Within RPBE//r2SCAN+rVV10, the reaction H* + H* → H2(g) (recombinative desorption) at two top atoms that surface each other across a trough (Si-H and Si-H) on hydrogen-covered silicon (110) surface (1.25 nm² cell) (remark: not checked against measurements) is found to have a reaction energy (to the separated products) of 2.05 eV, a reaction energy (to the adsorbed products, before desorption) of 2.06 eV and a desorption energy of the gaseous product of 0.00 eV.